Simulation summary

At the r2SCAN level, Sc2Pt2In [C2/c, No. 15] shows a net magnetization of 0.00 μB per atom.
At the r2SCAN level, K2HfF6 [P-3m1, No. 164] shows a net magnetization of 0.00 μB per atom.
At the HSE06 level, PbHoF5 [C2/c] shows an average volume per atom of 14.1 Å3/atom.
At the HSE06+D3 level, ScSI [Pmmn] shows a net magnetization of 0.00 μB per atom.
At the r2SCAN+rVV10 level, KBe2F5 [I-42m, No. 121] shows a calculated density of 2.02 g/cm3, an energy above the convex hull of competing phases of 78 meV atom⁻¹ and a cohesive energy (E_coh) of 5.02 eV per atom.
At the r2SCAN+U level, Na3Ni4O8 [C2/m, No. 12] (remark: the magnetic order is undecided) shows a net magnetization of 0.07 μB per atom.
According to r2SCAN, NaH [F-43m] has a G-modulus of 6.9 GPa and a Young's modulus E of 18 GPa.
According to r2SCAN+U, FeRuO(PO4) [C2/c, No. 15] has an average volume per atom of 11.3 Å3/atom.
According to r2SCAN+rVV10, AgGa5Te8 [P-42m, No. 111] has a net magnetization of 0.00 μB per atom.
At the r2SCAN+U level, AgMnCl3 [Pm-3m, No. 221] shows a computed bandgap energy of 1.69 eV.
At the r2SCAN level, Gd3HgN [Pm-3m, No. 221] shows a largest atom-resolved magnetic moment of 7.02 μB, a μ_0M_s of 0.00 T, an unsigned degree of spin polarisation at E_F of 0.0 % and a magnetic energy difference ΔE = E_other − E_FM (lowest-energy other order) of -3 meV per magnetic atom.
At the HSE06 level, RbLiLa2S4 [R-3m, No. 166] shows a computed bandgap energy of 3.25 eV.
According to r2SCAN+rVV10, CuGaP2S6 [P-31c, No. 163] has a heat of formation of -0.39 eV per atom.
According to r2SCAN, BaNi6Sb2 [Cmcm, No. 63] has a net magnetization of 0.22 μB per atom.
At the r2SCAN level, CrB-type PrGa shows a g_d(E_F) of Pr of 1.07 per eV per Pr atom.
According to r2SCAN, KTlRuF6 [I-4m2] has a net magnetization of 0.00 μB per atom.
According to r2SCAN, La2O2Se [P-3m1, No. 164] has an O-p weight at the VB edge of 8 %.
At the r2SCAN+rVV10 level, HgAu2SiTe4 [I-4, No. 82] shows a calculated density of 7.50 g/cm3 and a cohesive energy (E_coh) of 2.95 eV per atom.
According to r2SCAN, Cs3RhPb4 [P4/mmm] has an average volume per atom of 50.5 Å3/atom.
According to PBE, CoWO2F4 [Cm, No. 8] has a calculated density of 4.75 g/cm3, an energy above the convex hull of competing phases of -16 meV atom⁻¹ and a cohesive energy (E_coh) of 5.24 eV per atom.
At the HSE06 level, SrTh4O9 [I-4, No. 82] shows a computed bandgap energy of 4.70 eV.
According to r2SCAN, CsCu2AuF8 [C2/m] has a net magnetization of 0.00 μB per atom.
According to HSE06, KGaB2O5 [C2, No. 5] has a net magnetization of 0.00 μB per atom.
According to PBE, CsFeO2 [Fd-3m] has a calculated density of 4.72 g/cm3, an energy above the convex hull of competing phases of 20 meV atom⁻¹ and a cohesive energy (E_coh) of 4.45 eV per atom.
According to an optimally tuned hybrid (PBE-based), Ca3(PO4)2 [R-3m] has a min. direct gap minus E_g (optimally tuned hybrid DFT) of 0.00 eV, a tuned short-range Fock exchange fraction α of 34.1 % and a quadratic spread of the Wannier function used to tune the functional of 2.07 Å².
At the DFT (HSE06) level, NaLiMnO2 [P-4m2, No. 115] (start: HSE06) shows a HSE06 band gap before the G0W0 quasiparticle correction of 2.10 eV.
According to DD-r2SCANH, Be2B2O5 [Ima2] has a computed bandgap energy of 9.63 eV.
According to r2SCAN, La2CrOsO6 [P21/c] has a calculated density of 8.33 g/cm3, an energy above the convex hull of competing phases of 150 meV atom⁻¹ and a cohesive energy (E_coh) of 6.32 eV per atom.
Experimentally, ZnAl2S4 (Fd-3m) has a band gap of 3.42 eV (spinel). According to HSE06, ZnAl2S4 [Fd-3m, No. 227] has a computed bandgap energy of 3.47 eV.
At the r2SCAN level, Y2Au3Si [Cm] shows an incompressibility of 110 GPa.
According to HSE06, LaAsS [Pnma] has a net magnetization of 0.00 μB per atom.
According to r2SCAN+U, Li2FeO4 [R-3] (remark: the magnetic order is undecided) has a net magnetization of 0.29 μB per atom.